DD-r2SCAN predicts that vanadium incorporated on the aluminum sublattice in rhombohedral lanthanum aluminate (No. 167) (lowest-energy configuration for each charge state) (remark: rough, as the host's stress is far from linear; not checked against measurements) has a dε(+1/0)/dP, referenced to the VBM of 19 meV/GPa and a shift per unit pressure of the (+1/0) trap depth measured from the conduction band edge, EC − ET of -28 meV/GPa.